When rock-salt TiN [Fm-3m] is calculated with LDA, the density of states within about 0.2 eV of the Fermi level is 0.391 states/eV per atom and the mean Fermi velocity is 7.457 10⁵ m/s. When NiCu9 [Cm] is calculated with r2SCAN, the formation energy is 0.02 eV/atom.